First-principles data

r2SCAN+U fit to orders, mean field predicts that orthorhombic LuCrO<sub>3</sub> (transition: Néel) has a mean-field Néel temperature T_N from energy mapping of 71 K.